DFT results

Al(C2H5)2Cp adsorbed on Al-terminated NiAl(100) | detailed balance with unit sticking on r2SCAN+rVV10//rev-vdW-DF2 (remark: the same calculation in rev-vdW-DF2 missed its lab check on binding energies; an adsorbate's ring lies on the surface, and has nearly left its metal) | log₁₀ of the desorption rate coefficient in s⁻¹ at 200 °C -12.5 | log₁₀ of the desorption rate coefficient in s⁻¹ at 300 °C -6.8 | log₁₀ of the desorption rate coefficient in s⁻¹ at 400 °C -2.8